tetragonal TaRh₂Al(110) surface [P4/mmm, #123], film thickness 6.1 Å / GGA-PBEsol / surface energy 2.62 J/m²
Nb3W4Mo [P4mm], (110) surface, 4.5 Å film / HSEsol (remark: doubtful: it includes the strain energy of another functional's geometry) / surface energy 3.30 J/m²
cubic VNi₂Al(110) surface [Fm-3m, #225], film thickness 10.1 Å / GGA-PBEsol / surface energy 2.17 J/m²
orthorhombic ScTaCo₂Bi₂(100) surface [Pmn2₁, #31], film thickness 4.3 Å / r2SCAN+rVV10 / surface energy 1.65 J/m²
cubic IrRhZnSn(110) surface [F-43m, #216], film thickness 4.4 Å / MACE-MPA-0 (machine-learned potential) / surface energy 1.24 J/m²
monoclinic Hf₂CuGe(010) surface [P2₁/m, #11], film thickness 7.5 Å / MACE-MPA-0 (machine-learned potential) / surface energy 1.75 J/m²
orthorhombic Si₂CSn(100) surface [Fmm2, #42], film thickness 5.5 Å / PET-OMat-S (machine-learned potential) / surface energy 0.97 J/m²
tetragonal PdZnIn₄(101) surface [P4/mmm, #123], film thickness 11.1 Å / r2SCAN+SOC (remark: doubtful: it includes the strain energy of another functional's geometry) / surface energy 0.71 J/m²